Compound	Space group	System	Theory	Distance between the Ga-Sb neighbours that the load stretches most (at 0% compressive strain) [Å]	Distance between the Ga-Sb neighbours that the load stretches most (at 0.8% compressive strain) [Å]	Distance between the Ga-Sb neighbours that the load stretches most (at 2% compressive strain) [Å]	Distance between the Ga-Sb neighbours that the load stretches most (at 4% compressive strain) [Å]	Distance between the Ga-Sb neighbours that the load stretches most (at 6% compressive strain) [Å]	Distance between the Ga-Sb neighbours that the load stretches most (at 8% compressive strain) [Å]
GaSb	F-43m	in compression along [111], other stresses relaxed	DFT-r2SCAN	2.657	2.655	2.652	2.648	2.646	2.644